PET-MAD-S 1.6 (machine-learned potential) run on hexagonal WS₂O (P6/mmm, no. 191) finished: mean atomic volume = 22.3 Å^3/atom
HSE06 hybrid DFT run on trigonal SrRu₂O₆ (P3̄1m, no. 162), Se on the O site (Se(O)), 1 in 18 (remark: doubtful: it includes the strain energy of another functional's geometry) finished: substitutional energy = 2.89 eV